Computed values

EAM (force field) predicts that Ti3Mo2Cu in P-3m1, trigonal has a lowest zone-centre optic mode frequency (negative when imaginary) of 120.5 cm^-1.

HSE06+D3 predicts that SnIBr2 in C2/m, monoclinic (-3% (001) biaxial strain) has a volume per atom of 44.6 A^3/atom.

WC gives monoclinic barium bismuthate in C2/m, monoclinic (uniaxial [001] strain of +1.5%) a DOS within ~0.2 eV of EF of 0.093 states/eV per atom, a ΔE vs. the undeformed cell of 1.757 meV per atom and an applied uniaxial stress (σ > 0 for tension) of 2.247 GPa.

DFT-PBEsol gives YSc2Sb3 in I4/mmm, tetragonal a lowest zone-centre optic mode frequency (negative when imaginary) of 55.82 cm^-1.